CSi10Sn [No. 6], substitutional Al on the Si site (site 10 of 10), site fraction 1/40 | hybrid DFT (HSE06) | calculated electronic gap between occupied and empty levels: 0.000 eV
AlAs8BGa6 [No. 6], neutral interstitial H, 32-site supercell | DFT (LDA) | calculated electronic gap between occupied and empty levels: 0.000 eV
AsFrZn [No. 194], substitutional In on the Zn site, site fraction 1/8 | DFT (r2SCAN) | calculated electronic gap between occupied and empty levels: 0.000 eV
rhombohedral Br6Cs4Pb, substitutional In on the Pb site, site fraction 1/4 | DD-RSH-CAM | calculated electronic gap between occupied and empty levels: 2.433 eV | net magnetic moment of the simulation cell (spin only): 1 μ_B | maximum spin magnetic moment on a single atom: 0.451 μ_B
Bi2LiO6Ru [No. 14], neutral Li vacancy, 40-site supercell | vdW-DF2 (remark: not the ground state; doubtful: the moment doesn't fit the electron count, so bands are partly filled on this k-mesh) | calculated electronic gap between occupied and empty levels: 0.000 eV
AuBr4Cl2CuRb2 [No. 139], substitutional Se on the Br site, site fraction 1/12 | DFT (PBEsol) | calculated electronic gap between occupied and empty levels: 0.000 eV
C6CuFeK2N6 [No. 2], neutral N vacancy (site 3 of 3), 32-site supercell | hybrid DFT (HSE06) | calculated electronic gap between occupied and empty levels: 1.320 eV | net magnetic moment of the simulation cell (spin only): 1 μ_B | maximum spin magnetic moment on a single atom: 0.780 μ_B
As2Ga3In3Sb4 [No. 156], neutral In vacancy (site 1 of 3), 36-site supercell | DFT (LDA) | calculated electronic gap between occupied and empty levels: 0.000 eV
AlIn3Se6 [No. 8], substitutional Bi on the Se site (site 2 of 6), site fraction 1/18 | HSE06+D3(BJ) | calculated electronic gap between occupied and empty levels: 0.000 eV
CdMgTe2 [No. 31], neutral Cd vacancy, 32-site supercell | DFT (r2SCAN) | calculated electronic gap between occupied and empty levels: 0.000 eV
Ag3As2Ca3Sb [No. 157], neutral antisite Ag on the As sublattice, 27-site supercell | vdW-DF3-opt1 | calculated electronic gap between occupied and empty levels: 0.000 eV
YCuO3 [Pnma], neutral O interstitial, 40-atom cell | DFT (PBEsol) (remark: doubtful: the moment doesn't fit the electron count, so bands are partly filled on this k-mesh) | calculated electronic gap between occupied and empty levels: 0.000 eV
Ba3O9Y4 [No. 146], substitutional Er on the Y site (site 2 of 4), site fraction 1/8 | hybrid DFT (HSE06) | calculated electronic gap between occupied and empty levels: 4.934 eV | net magnetic moment of the simulation cell (spin only): 3 μ_B | maximum spin magnetic moment on a single atom: 2.963 μ_B
Ge3Si12Sn [No. 1] | DFT (LDA) | calculated electronic gap between occupied and empty levels: 0.000 eV
baddeleyite-type O2Ti [No. 14], substitutional Y on the Ti site, Y doping level: 25% | hybrid DFT (HSE06) | calculated electronic gap between occupied and empty levels: 2.433 eV | net magnetic moment of the simulation cell (spin only): 1 μ_B | maximum spin magnetic moment on a single atom: 0.573 μ_B
stannite Cu2Se4SnZn | hybrid DFT (HSE06) | calculated electronic gap between occupied and empty levels: 0.715 eV
MoSeTe3W [No. 187], substitutional vanadium on the W site (next to 6 Te), site fraction 1/6 | vdW-DF-cx (remark: doubtful: the moment doesn't fit the electron count, so bands are partly filled on this k-mesh) | calculated electronic gap between occupied and empty levels: 0.000 eV
stannite-type CoCu2Se4Sn, substitutional Ge on the Sn site, site fraction 1/4 | DFT (PBEsol) | calculated electronic gap between occupied and empty levels: 0.000 eV
pyrite-type PdSe2, substitutional Nb on the Pd site, site fraction 1/8 | DFT (PBEsol) | calculated electronic gap between occupied and empty levels: 0.000 eV
S2Ti [No. 141], substitutional C on the S site, site fraction 1/16 | DFT (LDA) | calculated electronic gap between occupied and empty levels: 0.000 eV
MoSSe3W [No. 160], substitutional F on the S site, site fraction 1/4 | HSE06+D3(BJ) | calculated electronic gap between occupied and empty levels: 0.000 eV
CoCuNiO4 [No. 74], neutral Co vacancy, 28-site supercell | DFT (PBEsol) | calculated electronic gap between occupied and empty levels: 0.000 eV
CuGaO8W2 [No. 15], substitutional F on the O site (next to 1 Cu and 2 W), site fraction 1/32 | HISS | calculated electronic gap between occupied and empty levels: 1.613 eV | net magnetic moment of the simulation cell (spin only): 1 μ_B | maximum spin magnetic moment on a single atom: 0.463 μ_B
AsNb6P7Ta2 [No. 6], neutral interstitial Nb, 32-site supercell | DFT (PBEsol) | calculated electronic gap between occupied and empty levels: 0.000 eV